DFT results

With r²SCAN+rVV10, we obtain for GeCl4 adsorbed on α-cristobalite SiO2(101) with 4.9 single silanols per nm² (coverage 0.61 per nm², intact) a minimum nonbonded Cl(ads)···O(surf) distance of 3.16 Å and a maximum adsorption-induced Ge–Cl bond length change of 0.003 Å.